{"compound": "Hg2Cd2S3Se", "space_group": "P3m1", "method": "Stillinger-Weber (force field)", "lowest optical phonon at the zone centre (negative if imaginary) [cm⁻¹]": 42.43}
{"compound": "Mg2SSe", "space_group": "P-4m2", "system": "+2% biaxial strain in the (001) plane", "method": "DFT-PBEsol", "lowest optical phonon at the zone centre (negative if imaginary) [cm⁻¹]": 102.5, "mean electronic relative permittivity": 4.477, "long-wavelength refractive index (mean over directions)": 2.116, "birefringence (extraordinary less ordinary index)": -0.002}